Formula, Case, Method, Remark, Result
the reaction RuHOF3* → RuOF3* + H* on Ru(0001), -, r²SCAN+rVV10//rev-vdW-DF2, this method puts whole depositions too far uphill, "surface reaction energy ΔE, each adsorbate in its own cell -0.54 eV"
reaction H2O* + F* → HF* + OH* on Mo(110) precovered with 10.7 F per nm², surface cell area 1.12 nm², optB88-vdW//rev-vdW-DF2, "not checked against measurements; the layer rearranges into a higher form than its reference, and a lower one may exist; an adsorbed state may be short-lived; the layer has a lower arrangement that the search missed", "surface reaction energy ΔE, each adsorbate in its own cell 0.27 eV"
amorphous SiO2 with 4.1 OH/nm², "reaction [C6H4N3]* + MoO2Cl2 → Cl* + [C6H4N3]MoO2Cl at a full inhibitor layer of benzotriazole (bound by benzotriazole + OH* → C6H4N3* + H2O; 2.1 per nm²), 1.45 nm² supercell", ωB97M-V//r²SCAN+rVV10, not checked against measurements; one patch of a glass that a learned potential made; the slab has a lower form, reaction energy from the separated reactants to the adsorbed products -0.32 eV; ΔE_rxn (separated reactants → separated products) 0.59 eV